C (Fd-3m), in tension along [110], other stresses relaxed; r²SCAN; true stress at 15% tensile strain: 106.9 GPa; true stress at 17.5% tensile strain: 113.7 GPa
amorphous In-Zn oxide (In:Zn = 1:1), O atom (bonded to 1 In and 3 Zn; 3.10 Å from the defect) at an O vacancy (charge 0; the missing O was bonded to 2 In and 2 Zn; nearest metals Zn at 1.6 Å, In at 2.0 Å, Zn at 2.1 Å, In at 2.3 Å and Zn at 3.4 Å); r²SCAN (remark: such values missed their lab check; a learned potential made the glass; it may ionize in a larger cell); electric quadrupole coupling constant C_Q of the O-17 nucleus: 1.45 MHz; asymmetry parameter η of the electric field gradient tensor: 0.18
Pca2_1 Hf0.5Zr0.5O2:(Gd,Ce) with 6.25% Gd and 3.12% Ce on the cation sublattice and 1.56% charge-compensating V_O on the O sublattice, fully relaxed Zr15Hf14Gd2CeO63 supercell, one special quasi-random structure; r2SCAN+rVV10 (remark: not checked against measurements); mean high-frequency relative permittivity: 4.91
substitutional F on the O site in amorphous In-Zn-O (In:Zn = 2:1), O site, pre-defect bonds to In of 2.09/2.09/2.12 Å, EF = EC, vs. ½F2 and ½O2; DD-PBE0 (remark: a learned potential made the glass; not checked against measurements; one site in one model); E_form, charge state +1: -1.46 eV
sapphire (Al2O3), nearest-neighbor F_O–N_O pair, charge 0, atom: Al with 4 O at 1.80 to 2.00 Å, 1 N at 1.88 Å and 1 F at 2.26 Å, 1.9 Å from the defect; r²SCAN; ground-state Bader charge of Al: 2.49 e; Δq_Bader(Al) relative to the pristine bulk: -0.02 e
amorphous SiO2 with a methylated surface, used as a model of SiOCH, having 2.8 Si-CH3 and 1.4 OH per square nanometer, reaction O-[C6H15Si]* + Ru(EtCp)2 → O-Ru(EtCp)* + [C6H15Si]EtCp (Ru(EtCp)2 = bis(ethylcyclopentadienyl)ruthenium) at a full inhibitor layer of butyl(dimethylamino)dimethylsilane (bound by SiMe2(nBu)(NMe2) + H* → SiC6H15* + C2H7N; 0.7 per nm²), surface cell area 1.45 nm²; ωB97M-V//r2SCAN+rVV10 (remark: not checked against measurements; a higher saddle may lie on the way; from a constrained structure, not a true saddle; one patch of a glass that a learned potential made; the slab may have a lower form); ΔE‡ relative to the separated reactants: 3.13 eV; Ea from the adsorbed state: 3.93 eV
bixbyite In2O3 (Ia-3), Ti on In's site next to a vacancy of In, charge -1, spin 1/2, on the In site with 6 O at a mean 2.18 Å and the In site with 6 O at a mean 2.19 Å, about C1 symmetry, nucleus: In with 6 O at 2.10 to 2.27 Å, 2.27 Å from the atom with the most spin; HSE06 (remark: this charge is never the stable one; the isotropic part lacks core polarization); isotropic hyperfine coupling constant a_iso for ¹¹⁵In: -120 MHz; ¹¹⁵In dipolar hyperfine coupling T (A∥ = A_iso + 2T): -1.28 MHz
gas-phase dissociation TeH(iPr)⁺ → Te(iPr) + H⁺; ωB97M-V//ωB97X-D3(BJ) (remark: not checked against measurements; a structure keeps a stray imaginary mode); fragmentation energy at 0 K: 8.06 eV